Computed values

Compound; Case; Theory; C-H distance at the transition state (a bond that the reaction forms) [Å]; In-C distance at the transition state (a bond that the reaction breaks) [Å]; N-H distance at the transition state (a bond that the reaction breaks) [Å]; Lower bound on the transition state's imaginary frequency [cm-1]
otherwise clean GaN(101̄0) surface; reaction CH3* + H* → CH4(g) (recombinative desorption) at two bonded surface atoms (In-CH3 and N-H), 1.32 nm² cell; r²SCAN+rVV10; 1.36; 2.41; 1.46; 1546